DFT (r2SCAN) run on NiO (Fm-3m) finished: ρ_calc = 6.88 g/cm^3, E_hull (compound itself excluded from the hull) = -60 meV atom⁻¹, cohesive energy (E_coh) = 4.91 eV atom⁻¹; vs experimental value: density 6.81 g/cm³, cohesive energy 915 kJ/mol (heats of formation)
r2SCAN+rVV10 run on Sr2Pd (No. 12) finished: ρ_calc = 4.38 g/cm^3, E_hull (compound itself excluded from the hull) = 14 meV atom⁻¹, cohesive energy (E_coh) = 3.20 eV atom⁻¹, N(EF) = 0.51 per eV per atom
r2SCAN+rVV10 run on Pt2Te (No. 225) finished: ρ_calc = 14.34 g/cm^3, E_hull (compound itself excluded from the hull) = 410 meV atom⁻¹, cohesive energy (E_coh) = 4.75 eV atom⁻¹, N(EF) = 0.64 per eV per atom
DFT (r2SCAN) run on In6TeO12 (R-3) finished: ρ_calc = 7.17 g/cm^3, E_hull (compound itself excluded from the hull) = 5 meV atom⁻¹, cohesive energy (E_coh) = 4.38 eV atom⁻¹
DFT (r2SCAN) run on Sc2Co3Si5 (No. 15) finished: ρ_calc = 4.99 g/cm^3, E_hull (compound itself excluded from the hull) = -3 meV atom⁻¹, cohesive energy (E_coh) = 5.24 eV atom⁻¹, N(EF) = 0.28 per eV per atom
r2SCAN+rVV10 run on SnGe3 (P-4m2) finished: ρ_calc = 5.49 g/cm^3, E_hull (compound itself excluded from the hull) = 47 meV atom⁻¹, cohesive energy (E_coh) = 3.86 eV atom⁻¹, N(EF) = 0.02 per eV per atom
DFT (r2SCAN) run on face-centered cubic aluminium finished: ρ_calc = 2.80 g/cm^3, E_hull (compound itself excluded from the hull) = 0 meV atom⁻¹, N(EF) = 0.37 per eV per atom; vs experimental value: density 2.7 g/cm³ (cast)
DFT-PBEsol run on Ba2NbO4 (No. 139) finished: ρ_calc = 6.52 g/cm^3, E_hull (compound itself excluded from the hull) = 5 meV atom⁻¹, N(EF) = 0.37 per eV per atom
r2SCAN+U run on PaV3O6 (No. 146) finished: ρ_calc = 6.80 g/cm^3, E_hull (compound itself excluded from the hull) = 39 meV atom⁻¹
r2SCAN+rVV10 run on MgHgSe2 (No. 115) finished: ρ_calc = 5.79 g/cm^3, E_hull (compound itself excluded from the hull) = 37 meV atom⁻¹, cohesive energy (E_coh) = 2.82 eV atom⁻¹
DFT (r2SCAN) run on La8Ge5Te (No. 82) finished: ρ_calc = 6.33 g/cm^3, E_hull (compound itself excluded from the hull) = 20 meV atom⁻¹, cohesive energy (E_coh) = 4.86 eV atom⁻¹, N(EF) = 0.78 per eV per atom
DFT (r2SCAN) run on Fe4AlSi3 (No. 146) finished: ρ_calc = 6.12 g/cm^3, E_hull (compound itself excluded from the hull) = 36 meV atom⁻¹, cohesive energy (E_coh) = 4.79 eV atom⁻¹, N(EF) = 0.58 per eV per atom
DFT (r2SCAN) run on Hf3TiN2 (No. 12) finished: ρ_calc = 11.47 g/cm^3, E_hull (compound itself excluded from the hull) = 109 meV atom⁻¹, cohesive energy (E_coh) = 6.84 eV atom⁻¹, N(EF) = 0.46 per eV per atom
DFT (r2SCAN) run on Ba3CrS5 (No. 193) finished: ρ_calc = 4.61 g/cm^3, E_hull (compound itself excluded from the hull) = 74 meV atom⁻¹, cohesive energy (E_coh) = 4.55 eV atom⁻¹, N(EF) = 0.07 per eV per atom
rev-vdW-DF2 run on ZnSbAs (R3m) finished: ρ_calc = 6.50 g/cm^3, E_hull (compound itself excluded from the hull) = 215 meV atom⁻¹, N(EF) = 0.36 per eV per atom
DFT (r2SCAN) run on Ta4SiC2 (No. 63) finished: ρ_calc = 13.71 g/cm^3, E_hull (compound itself excluded from the hull) = 65 meV atom⁻¹, cohesive energy (E_coh) = 8.02 eV atom⁻¹, N(EF) = 0.30 per eV per atom